crystal, symmetry, system, method, remark, result
Li2La2Si2Ge, Cmc2_1, -, HSE06, doubtful: it includes the strain energy of another functional's geometry, ΔH_mix relative to Li2La2Ge3 (Cmcm) and Li2La2Si3 (Cmcm) 17.98 meV/atom
Al2SbAs, P-4m2, "Pb atom occupying an Al lattice site, 1 out of 16", PBE, -, energy of substitution 1.45 eV
TiW3Al2C2, P3m1, "Ta atom occupying a W lattice site (site 2 of 3), 1 out of 12", r2SCAN, -, electronic density of states near the Fermi level (within about 0.4 eV) 0.427 states/eV per atom
TaS2, R-3m, "ultrathin sheet, 3L", PBE+D3(BJ), -, nearest-neighbor distance averaged over all atoms 2.467 angstrom; thickness between the outermost atoms 14.84 angstrom; average spacing between adjacent layers 5.874 angstrom